Calculated properties

Compound, System, Theory, Remark, Shortest bond length C-H [Å], Longest bond length C-H [Å], Shortest bond length C-C [Å], Longest bond length C-C [Å], Height above the adsorbate-free surface's top heavy atom [Å]
amorphous SiO2 with 4.1 Si-CH3 per nm², "C atom (in a molecule with no bond to the surface; bonded to 2 H and 2 C) of intact adsorbed Si(nPr)(OMe)3, coverage 0.69 per nm²", r²SCAN+rVV10, "one small patch, and a learned potential made the glass", 1.09, 1.10, 1.52, 1.53, 1.1